First-principles data

We ran rev-vdW-DF2//r2SCAN+rVV10 on the reaction O-[C8H11O2Si]* + HfCl4 → O-HfCl3* + [C8H11O2Si]Cl at a full inhibitor layer of trimethoxy(phenyl)silane (bound by SiPh(OMe)3 + H* → SiC8H11O2* + CH4O; 2.1 per nm²) on amorphous SiO2 with 4.1 OH per nm² (1.45 nm² cell) (remark: not checked against measurements; one patch of a glass that a learned potential made; the slab has a lower form) and found that its transition-state energy (relative to the separated reactants) is 1.37 eV, its activation barrier (from the adsorbed state) is 2.43 eV, its reaction energy (from the separated reactants to the adsorbed products) is 0.37 eV and its reaction energy (from the separated reactants to the separated products) is 0.88 eV.
We ran DFT (r2SCAN) on the point defect Va_Zr in ZrAl₃ [I4/mmm, #139] (D023 structure) (remark: this method missed its lab check on diffusion in compounds) and found that its migration barrier (in the basal plane) is 3.64 eV and its activation energy of diffusion, formation plus migration (in the basal plane, stoichiometric crystal at 300 °C) is 5.26 eV.
We ran CCSD(T)//ωB97X-D3(BJ) on dissociative electron capture by gaseous InCl₂(PH₃) to form the InCl₂⁻ anion and neutral PH₃ (remark: not checked against measurements) and found that its thermochemical threshold energy at 0 K is -2.93 eV.
When interstitial Ru in NbB2 [P6/mmm] is calculated with DFT (r2SCAN) (remark: not checked against measurements; the ideal crystal is unstable in this method; it pushes an atom of B off its site), the solution energy (against bulk Ru) is 6.55 eV.
When monoclinic (P21/c) Hf0.5Zr0.5O2 with Ge on 6.25% of the cation sites (clamped to the polar phase's (111) plane at +3% biaxial strain, in its own lowest orientation, one quasi-random Hf15Zr15Ge2O64 cell) is calculated with r2SCAN+rVV10, the mean Bader charge of Ge is 2.50 e, the mean Bader charge of Hf is 2.72 e, the mean Bader charge of Zr is 2.68 e and the mean Bader charge of O is -1.34 e.
We ran HSE06 (relaxed in HSE06) on O vacancy in amorphous In–Ga–Zn–O with a cation ratio In:Ga:Zn of 5:1:6 (162-atom sample no. 1) (remark: a learned potential made the glass; not checked against measurements; the highest saddle's energy is only estimated) and found that its long-range migration barrier from the deepest site (charge +2) is 1.24 eV.
When the reaction Ti(C₂H₅)(CH₃)Cl₂* + H* → Ti(CH₃)Cl₂* + C₂H₆* on Al-terminated Al₃Ti(110) is calculated with RPBE//rev-vdW-DF2, the activation barrier from the separately adsorbed reactants is 0.59 eV.
When bis(tert-butylimido)bis(dimethylamido)molybdenum adsorbed on a full inhibitor layer of butanethiol (bound by BuSH → C4H9* + S* + ½ H2; 2.7 per nm²), less one molecule per cell, on clean (110) facet of W (1.48 nm² cell) is calculated with r2SCAN+rVV10 (remark: not checked against measurements), the molecular adsorption energy (negative if bound) is -1.08 eV.
We ran hybrid DFT (HSE06) on the point defect Sb_Si in zinc-blende Ge₀.₅Si₀.₅ (ordered model, charge +1) and found that its on-site force constant of Sb (in any direction) is 12.5 eV/Å².
We ran PBEsol + non-self-consistent spin-orbit coupling on rescaled r2SCAN geometries on a free-standing 0.96 nm thick (100) film of Ir [Fm-3m] (5 atomic layers, 300 K, current along [001]) (remark: not checked against measurements) and found that its ballistic conductance per width is 18.6 G₀/nm, its ballistic conductance per cross-sectional area is 1.51 ×10¹⁵ S/m², its ratio to the bulk's ballistic conductance per area is 0.773 and its ratio to the bulk's conductivity (at the same constant relaxation time) is 0.587.
We ran LDA on r2SCAN+rVV10 geometries on a freestanding (1̄11)-oriented monoclinic HfO₂ (P21/c) thin film with a thickness of 6 cation layers (bare, doped with 1 Ce for Hf per 44 Å² cell, dopants in the second cation layer) (remark: the same calculation in r2SCAN+rVV10 missed its lab check) and found that its segregation energy from the film's middle (negative if favorable) is -0.010 eV per Ce.
When an O atom (bonded to 1 Ga and 3 Zn; 3.66 Å from the defect) at an O vacancy holding one H (charge -1; as H on metal; the missing O was bonded to 4 Zn; nearest metals Zn at 1.6 Å, Zn at 1.8 Å, Zn at 1.9 Å, Zn at 2.1 Å and Zn at 2.9 Å) in amorphous Ga-Zn oxide (Ga:Zn = 1:2) is calculated with HSE06 on r2SCAN geometries (remark: such values missed their lab check; a learned potential made the glass; it may ionize in a larger cell; metals trap two of the electrons, and in HSE06 such forms are almost never as stable as charge +1), the quadrupole coupling C_Q of ¹⁷O is -3.96 MHz.
When the gas-phase dissociative ionization e⁻ + Al(SiH3)2 → Al(SiH3)⁺ + SiH3 + 2 e⁻ is calculated with PBE0-D3(BJ)//ωB97X-D3(BJ) (remark: not checked against measurements), the thermochemical threshold energy at 0 K is 9.11 eV.
When the isolated neutral Sr–Hf diatomic system (lowest electronic state found, spin-unrestricted) is calculated with scalar-relativistic Hartree-Fock (remark: unlike r2SCAN's), the net number of unpaired spins (1 Å apart) is 2, the net number of unpaired spins (1.2 Å apart) is 4, the net number of unpaired spins (2.4 Å apart) is 2, the net number of unpaired spins (2.6 Å apart) is 2 and the net number of unpaired spins (2.8 Å apart) is 2.
We ran r2SCAN+rVV10 on wurtzite Ga₀.₇₅Sc₀.₂₅N with charge-compensating vacancies on 2.08% of cation sites and 2.08% of N sites (stress-free, one quasi-random Ga35Sc12N47 cell) and found that its mean Bader charge of Ga is 1.64 e, its mean Bader charge of Sc is 1.89 e and its mean Bader charge of N is -1.71 e.
When slip by 1/6[11-2] on (111) in SiC [F-43m] (in the glide set, with 2×10²⁰ free holes per cm³) is calculated with PBEsol on r2SCAN geometries (remark: not checked against measurements), the unstable stacking fault energy (relaxed only along the normal) is 2795 mJ/m² and the fault energy after the whole slip (relaxed only along the normal) is -5.4 mJ/m².
We ran DFT-PBEsol on Ca/Hf co-substituted wurtzite AlN with cation-site fractions of 16.7% Ca and 16.7% Hf ((0001) film at +2% biaxial strain, one quasi-random Al32Ca8Hf8N48 cell) (remark: the same calculation in r2SCAN+rVV10 missed its lab check) and found that its electromechanical coupling kt² is 21.6 %.
We ran LAK on r2SCAN geometries on a Ga atom (neighbours O at 1.83, 1.83 and 1.88 Å; nearest metal Zn at 2.83 Å; 1.61 Å from the defect) with the most spin in its sphere at an O vacancy (charge +1; the missing O was bonded to 1 In, 1 Ga and 2 Zn; nearest metals Ga at 1.6 Å, Zn at 2.1 Å, In at 2.3 Å, Zn at 2.7 Å and Ga at 3.4 Å) in melt-quenched amorphous InGaZnO₄ (quench rate 270 K/ps) (remark: a learned potential made the glass; the structure isn't a minimum in HSE06; this form is never the stable one in HSE06) and found that its net s spin on the atom (in its PAW sphere) is 0.090 electrons, its net p spin on the atom (in its PAW sphere) is 0.103 electrons and its net d spin on the atom (in its PAW sphere) is 0.004 electrons.
When the gas-phase dissociation AlBr3(OMe2)⁺ → AlBr2(OMe2)⁺ + Br is calculated with ωB97M-V//ωB97X-D3(BJ) (remark: not checked against measurements), the dissociation energy at 0 K is 0.96 eV.
When TlPdLa [P6̄2m, #189] (r2SCAN structure) is calculated with hybrid DFT (HSE06), the product ρλ of resistivity and mean free path (constant mean free path, along a) is 27.5 ×10⁻¹⁶ Ω m², the product ρλ of resistivity and mean free path (constant mean free path, along c) is 11.9 ×10⁻¹⁶ Ω m² and the product ρλ of resistivity and mean free path (constant mean free path, from the conductivity's mean over directions) is 19.1 ×10⁻¹⁶ Ω m².
We ran transition-state theory on rev-vdW-DF2//r2SCAN+rVV10 on the reaction CoCp2 → C10H9Co* + H* (by C-H scission; CoCp2 = bis(cyclopentadienyl)cobalt) at a full inhibitor layer of aniline (bound by aniline → C6H6N* + ½ H2; 2.0 per nm²) on clean (0001) facet of Co (1.47 nm² cell, gas at 10 Pa) (remark: not checked against measurements; an unconfirmed saddle; the inhibitors move aside, over an unknown barrier; with estimated vibrations) and found that its log10 of the reaction probability per collision (250 °C) is -5.4.
We ran r2SCAN on r2SCAN+rVV10 geometries on a surface Hf atom (bonded to 6 O, and to F of the adsorbate; 0.9 Å below the adsorbate-free surface's top heavy atom; one of 2 alike) beside intact adsorbed octafluorocyclobutane on bare monoclinic HfO2(-111) (coverage 0.76 per nm²) and found that its Bader charge of Hf (ground state) is 2.63 e, its Bader charge of Hf (with the core hole, counting its charge) is 2.77 e and its range of the initial-state Hf 4f7/2 shifts over the like atoms (highest less lowest) is 0.25 eV.
We ran PBE0-D3(BJ)//ωB97X-D3(BJ) on the reaction BH₃(CO)(g) + e⁻ → BH₃(g) + CO⁺(g) + 2e⁻ (remark: not checked against measurements) and found that its thermochemical threshold energy at 0 K is 15.40 eV.
We ran self-consistent HSE06 on r2SCAN+rVV10 geometries on a shorted capacitor of polar (Pca21) ZrO2 (001) between Si-ended CoSi2(001) electrodes (8 cation planes thick, fluorite-type CoSi2 strained to fit the film, abrupt single-domain model, polarization counted from cubic fluorite) (remark: the same calculation in HSE06 missed its lab check; a hybrid is unreliable in the metal) and found that its electron barrier (interface that the polarization points away from) is 1.76 eV, its electron barrier (interface that the polarization points toward) is 1.76 eV, its hole barrier (interface that the polarization points away from) is 3.75 eV and its hole barrier (interface that the polarization points toward) is 3.75 eV.